WC predicts that PtFe2B2 [P4/mbm] (remark: doubtful: it includes the strain energy of another functional's geometry) has an enthalpy of formation of -0.19 eV/atom.

DFT-LDA predicts that InAlFe3Si3 [P-1] (remark: doubtful: it includes the strain energy of another functional's geometry) has an enthalpy of formation of -0.46 eV/atom.

r²SCAN predicts that Na5HCl4 [C2/m] has an enthalpy of formation of -1.71 eV/atom.

r²SCAN predicts that a free-standing 2D crystal of ordered InTe0.625Se0.125S0.25 has an enthalpy of formation of -0.53 eV/atom.

DFT-LDA predicts that Bi5SbTe9 [Cm] (remark: doubtful: it includes the strain energy of another functional's geometry) has an enthalpy of formation of -0.18 eV/atom.

r²SCAN predicts that BiAgBaS3 [P21/m] has an enthalpy of formation of -1.06 eV/atom.

r2SCAN+SOC gives BaSrLa8Mg2 [I4/mmm] (remark: doubtful: it includes the strain energy of another functional's geometry) an enthalpy of formation of 0.02 eV/atom.

vdW-DF-cx predicts that Sn2Ge4Te3S3 [Pm] (remark: doubtful: it includes the strain energy of another functional's geometry) has an enthalpy of formation of -0.28 eV/atom.

GGA-PBEsol gives Zn2HgSeTe2 [Cm] an enthalpy of formation of -0.35 eV/atom.

PET-OMat-S (machine-learned potential) predicts that Mo4BSi [P4/mcc] has an enthalpy of formation of -0.31 eV/atom.

GGA-PBEsol gives TiRb2Br2Cl4 [I4/mmm] an enthalpy of formation of -1.81 eV/atom.

RPA@r2SCAN gives TaAlTiNaO6 [R3] (remark: doubtful: it includes the strain energy of another functional's geometry) an enthalpy of formation of -2.87 eV/atom.

BEEF-vdW predicts that Sn3NiPt2La3 [P-62m] (remark: doubtful: it includes the strain energy of another functional's geometry) has an enthalpy of formation of -0.95 eV/atom.

LAK predicts that BiLiBaTe3 [P21/m] (remark: doubtful: it includes the strain energy of another functional's geometry) has an enthalpy of formation of -0.96 eV/atom.

mBEEF predicts that In2ZnMg6 [P-62m] (remark: doubtful: it includes the strain energy of another functional's geometry) has an enthalpy of formation of -0.13 eV/atom.

PET-OMAD-S (machine-learned potential) gives ZnPtHfMg [F-43m] an enthalpy of formation of -0.64 eV/atom.

DFT-LDA gives hexagonal titanium diboride (remark: doubtful: it includes the strain energy of another functional's geometry) an enthalpy of formation of -1.15 eV/atom. When TiB2 (P6/mmm) is measured, the formation enthalpy is -72 kcal/mol, or -1.04 eV/atom (298 K).

HSE gives Zr2VCo2Cu [C2/m] an enthalpy of formation of 0.06 eV/atom.

GGA-PBEsol gives NbTa4Ge3 [I4/mcm] an enthalpy of formation of -0.44 eV/atom.

r²SCAN gives BaTeSe2 [C2/c] an enthalpy of formation of -1.20 eV/atom.

SevenNet-0 (machine-learned potential) predicts that a free-standing 2D crystal of copper dibromide (CuBr2) [C2/m] (1L) (remark: doubtful: it includes the strain energy of another functional's geometry) has an enthalpy of formation of -0.41 eV/atom.

r²SCAN gives DyNi2P2 [I4/mmm] an enthalpy of formation of -1.06 eV/atom.

GGA-PBEsol predicts that ordered Cu2CdSn0.5Si0.5SSe3 [Cm] has an enthalpy of formation of -0.38 eV/atom.

PET-MAD-S 1.6 (machine-learned potential) predicts that RhTa5 [Cmmm] has an enthalpy of formation of -0.18 eV/atom.

PET-OMAD-S (machine-learned potential) gives ordered Zr2AuZn0.25Hg0.75 [Immm] an enthalpy of formation of -0.41 eV/atom.

GGA-PBEsol gives In6Rh4Sc5Hf [Amm2] an enthalpy of formation of -0.68 eV/atom.

DFT-LDA gives Ta3Nb5N12 [Pm] (remark: doubtful: it includes the strain energy of another functional's geometry) an enthalpy of formation of -1.43 eV/atom.

r2SCAN+rVV10 gives ZnPd4Sc5 [P4/mmm] (remark: doubtful: it includes the strain energy of another functional's geometry) an enthalpy of formation of -0.83 eV/atom.

r2SCAN+SOC predicts that Bi2AuCa [P4/nmm] has an enthalpy of formation of -0.49 eV/atom.

rMS-RPBEl predicts that FeRuSrGe2 [I-4m2] (remark: doubtful: it includes the strain energy of another functional's geometry) has an enthalpy of formation of -0.35 eV/atom.

GGA-PBEsol predicts that ordered Cs2Te0.5S0.5Se2 [Cm] has an enthalpy of formation of -0.84 eV/atom.

r²SCAN predicts that SrTa2O6 [C2/m] has an enthalpy of formation of -3.24 eV/atom.